Simulation summary

* AlSc [Pm-3m], In at the Sc position (In_Sc): optB86b-vdW on r2SCAN geometries (remark: not checked against measurements) solution energy (against bulk In and bulk Sc) 1.33 eV
* NZr [Fm-3m], V_Zr–B complex, B neighboring 3 N, incl. Zr vacancy formation, μ_B from B₂H₆ with H₂ as product, μ_Zr from pure Zr: PBEsol on rescaled r2SCAN geometries (remark: not checked against measurements) solution energy (without zero-point energy) 4.96 eV, solution energy (with zero-point energy from r2SCAN) 4.66 eV
* Al₃Sc [Pm-3m], Ca at the Sc position (Ca_Sc), element-rich limits at μ_i = μ_i(pure element) or where a vacancy formation energy reaches zero, other compounds neglected: RPBE on r2SCAN geometries (remark: not checked against measurements) solution energy (Al-rich, Ca from bulk Ca) -0.39 eV, solution energy (Sc-rich, Ca from bulk Ca) 1.36 eV
* TiSi2 [Cmcm], interstitial Cl, most stable site, Cl next to 4 Si and 3 Ti, host Si displaced off the lattice sites, Cl taken from HCl with release of H2: RPBE on rescaled r2SCAN geometries (remark: not checked against measurements) solution energy (without zero-point energy) 6.84 eV, solution energy (with zero-point energy from r2SCAN) 6.86 eV
* amorphous-phase Zr₂Al₂O₇, one Ar atom, most stable site in a single supercell, center 2.23 Å from the nearest unperturbed host atom, shortest guest–host distance d(Ar–O) = 2.58 Å: rev-vdW-DF2 on r2SCAN+rVV10 geometries (remark: not checked against measurements; a learned potential made the glass; bonds of the glass change) solution energy (from the free gas, negative if bound) 1.44 eV
* single interstitial Ir atom in a-AlN, defect charge 0, energetically preferred site of each cell, arithmetic mean over cells: DFT (r2SCAN) (remark: not checked against measurements; a learned potential made the glass) solution energy (against bulk Ir) 2.30 eV, solution energy (against a free Ir atom) -4.80 eV
* RuSi [Pm-3m], W at the Si position (W_Si): DFT (r2SCAN) (remark: not checked against measurements; may not be converged with the cell's size) solution energy (against bulk W and bulk Si) 2.83 eV
* AlOs [Pm-3m], V_Al–P complex, P coordinated by 8 Os and 6 Al, vacancy formation energy included, P from PH₃ releasing H₂, removed Al referenced to elemental Al: PBEsol on rescaled r2SCAN geometries (remark: not checked against measurements) solution energy (without zero-point energy) -0.06 eV, solution energy (with zero-point energy from r2SCAN) -0.25 eV